Calculated properties

With HSE06, we obtain for Nb on W's site beside a vacancy of S in free-standing monolayer 2H-WS2 (remark: such sites, shapes and spins missed their lab check) a distance from Nb to the nearest S atom, charge state q = +1 of 2.42 Å, a Nb Bader charge, charge state +1 of 1.54 e, an overall spin moment when the charge is 0 of 1 Bohr magnetons, a distance from Nb to the nearest S atom, charge state q = 0 of 2.42 Å, a Nb Bader charge, charge state 0 of 1.55 e and an overall spin moment when the charge is -1 of 0.0 Bohr magnetons.
With HSE06, we obtain for substitutional Nb on the Mo site next to S vacancy in freestanding 2H-MoS₂ monolayer (remark: such sites, shapes and spins missed their lab check) a distance from Nb to the nearest S atom, charge state q = -1 of 2.42 Å and a Nb Bader charge, charge state -1 of 1.59 e.